Computed values

formula; case; theory; shortest adsorbate–surface Cl–W distance (Cl of the adsorbate, W of the surface) [Å]; shortest adsorbate–surface Mo–W distance (Mo of the adsorbate, W of the surface) [Å]; height of the precursor Mo atom above the topmost heavy atom of the undisturbed layer [Å]; Bader charge of the adsorbate [e]
clean W(110); "MoCl5 adsorbed on a full inhibitor layer of 3-hexyne (bound by hexyne → C6H9* + ½ H2; 3.4 per nm²), less one molecule per cell,, simulation cell cross-section 1.48 nm²"; r2SCAN+rVV10; 2.44; 2.58; -2.0; -1.96